We ran PBE0-D3(BJ)/SMD//B3LYP-D4 on the aqueous cleavage of the Si-Ge bond of SiH2F-GeH3 (a cluster model of SiGe) by HF2⁻ (3 further explicit waters, etchant at 1 mol/L, associative path) (remark: this method missed its lab check; no saddle was found, so a constrained structure stands in for it) and found that its Gibbs energy of activation Δ‡G for TS1 measured from the isolated reactants (formation of the Si-F bond, 25 °C) is 33.4 kJ mol⁻¹.

When the gas-phase reaction CH3CH2OH + SiH(NH2)3 → H2 + Si(NH2)3(OCH2CH3) (second reactant: a molecular model of a hydride on nitride; surface modeled: silicon nitride) is calculated with ωB97M-V//ωB97X-D3(BJ) (remark: not checked against measurements), the H(products) − H(reactants) at 298 K is -112.5 kJ mol⁻¹, the ΔrG(100 °C, 1 bar) is -95.5 kJ mol⁻¹, the ΔrG(200 °C, 1 bar) is -90.7 kJ mol⁻¹, the ΔrG(300 °C, 1 bar) is -86.1 kJ mol⁻¹ and the ΔrG(400 °C, 1 bar) is -81.7 kJ mol⁻¹.

When silicon substituting for zinc next to nitrogen substituting for oxygen in zinc(II) oxide (charge +1, atom: O with 1 Si at 1.69 Å and 3 Zn at 2.09 to 2.14 Å, 1.7 Å from the defect) is calculated with PBEsol ΔSCF on r²SCAN geometries (remark: such values missed their lab check), the O 1s binding energy shift with respect to the pristine bulk is 1.41 eV.

We ran r²SCAN+rVV10 on an a-HfO2 surface prepared with 6.7 OH per nm² and then dosed to an uptake of 3.3 HCl per nm² (surface unit cell of 1.20 nm²) (remark: a rebuilt layer, which a real surface needn't reach; one patch of a glass that a learned potential made) and found that its average Bader charge before modification on lifted surface O bonded to 1 added H is -1.34 e, its mean Bader charge after the modification, lifted surface O bonded to 1 H of the added atoms is -1.31 e, its ⟨d(O–Hf)⟩ before modification (unbroken back bonds, lifted surface O bound to 1 added H) is 2.160 angstrom and its average length of the intact O–Hf back bonds after surface modification (lifted surface O bonded to 1 added H) is 2.258 angstrom.

We ran HSE06 on r²SCAN+rVV10 geometries on wurtzite AlN with Sc on 50% of the cation sites, with the dopants filling whole columns along c (stress-free, Al24Sc24N48 cell) (remark: this method missed its lab check) and found that its calculated bandgap (counting any defect levels) is 3.79 eV.

When gaseous IrF5I is calculated with ωB97M-V//ωB97X-D3(BJ), the ground-state spin degeneracy 2S+1 is 4.

When atomic N adsorbed on bare hexagonal La2O3(0001) (coverage 0.83 per nm²) is calculated with RPBE-D3//r²SCAN+rVV10 (remark: not checked against measurements; a bond of the surface opens), the adsorption energy (negative if bound) is -2.06 eV and the adsorption energy with respect to 1/2 N2(g) is 3.00 eV.

We ran ωB97M-V//ωB97X-D3(BJ) on gaseous AuCl(N2) (name: chloro(dinitrogen)gold) and found that its Au 6s contribution to the orbital occupied by the extra electron in the fragmented anion is 66 %, its Cl 3p contribution to the orbital occupied by the extra electron in the fragmented anion is 17 %, its Au 5d contribution to the orbital occupied by the extra electron in the fragmented anion is 4 %, its excess-electron orbital weight outside the occupied shells of the isolated atoms (dissociated anion) is 10 % and its r_rms of the excess-electron orbital (fragmented anion) is 2.1 angstrom.

We ran DFT-PBEsol on Mn at the Σ7 [0001] symmetric tilt grain boundary with (21-30) boundary plane in hcp Ru (substitutional at Ru site, 3.28 solute atoms/nm²) and found that its m_Mn, magnetic moment of the Mn solute is 3.46 μ_B.

We ran DD-PBE0 on r²SCAN geometries on an extra K atom in hydrogenated amorphous silicon carbide (SiC:H) with 42% H (Fermi level at mid-gap) (remark: not checked against measurements; the glass is a bond-switching model) and found that its most stable charge state is 1 e.

When Na on B's site in h-BN [P63/mmc] is calculated with r²SCAN+rVV10 with HSE06 band edges, the 0–0 transition energy for hole capture starting from charge state -1 is 2.78 eV, the Franck-Condon shift dFC for capture of a hole by a center of charge -1 is 1.18 eV, the average vibrational quantum for hole capture by a center of charge -1 is 58 meV, the classical NMP hole-capture barrier (initial charge state -1) is 0.54 eV and the emission FWHM at 300 K for hole capture in charge state -1 is 0.69 eV.

We ran DFT (LDA) on wurtzite ZnO with Ca on 25% of the cation sites ((0001) film at -1% biaxial strain, one quasi-random Zn36Ca12O48 cell) (remark: not checked against measurements) and found that its longitudinal sound velocity v33^D is 6.09 km s⁻¹.